First-principles data

DFT (PBEsol) predicts that the band of the Si-H stretch of SiH bonded to three Si (one mode per cell) at the reacting site after the step Si2H6(g) → Si2H5* + H* (at neighbouring atoms of two dimers in one row (bare Si and bare Ge)) on clean 2×1-reconstructed Si(001) surface (cell area 2.4 nm²) (remark: the product may have lower forms) has an avg. bond length (stretching bonds) of 1.509 Å.
r²SCAN+rVV10 gives the band of the symmetric C-H stretch of CH3 bonded to N (2 modes per cell) at the reacting site after the step O-H* + SiMe2(NMe2)2 → O-SiMe2(NMe2)* + HNMe2 on hydroxylated α-Al2O3(0001) (15.3 bridging OH/nm²) (cell area 1.4 nm²) (remark: the product may have lower forms) an avg. bond length (stretching bonds) of 1.100 Å and a Cartesian interatomic force constant along the bond of 27.5 eV/Å².